formula  symmetry  system  functional  result
ThCr2Si2-type Co2LaP2  -  pressure: 2 GPa  GGA-PBEsol  lowest optical phonon at the zone centre (negative if imaginary) 121.3 cm⁻¹
AlGaCu2S4  I-42m  -  GGA-PBEsol  lowest optical phonon at the zone centre (negative if imaginary) 88.93 cm⁻¹; mean lattice thermal conductivity at 300 K 10.65 W/(m K); mean lattice thermal conductivity at 300 K with a single isotope of each element 10.76 W/(m K)
CdCaSe2  R-3m  -  r²SCAN  lowest optical phonon at the zone centre (negative if imaginary) 84.46 cm⁻¹; mean lattice thermal conductivity at 300 K 1.717 W/(m K); lattice thermal conductivity across the c axis at 300 K 1.670 W/(m K); lattice thermal conductivity along the c axis at 300 K 1.810 W/(m K); mean lattice thermal conductivity at 300 K with a single isotope of each element 1.732 W/(m K)
Fr2ZnF4  I4/mmm  -  r²SCAN  lowest optical phonon at the zone centre (negative if imaginary) 49.16 cm⁻¹; mean electronic relative permittivity 2.582; long-wavelength refractive index (mean over directions) 1.607; birefringence (extraordinary less ordinary index) -0.007